{"formula": "rhodium homoepitaxy on the (100) surface at a growth temperature of 600 K and a growth rate of 0.05 ML/s", "xc": "GGA-PBE", "terrace diffusion barrier Ed [eV]": 0.912, "step-descent barrier [eV]": 1.21}
{"formula": "Pd on Pd(100), at 385 K and 0.5 ML/s", "xc": "VASP (PBE)", "terrace diffusion barrier Ed [eV]": 0.737, "step-descent barrier [eV]": 0.901, "log₁₀ of the island density N in cm⁻²": 13.05, "seed-layer fraction not covered at 1 monolayers [%]": 29.5, "atoms embedded in the seed layer by exchange [%]": 0.0}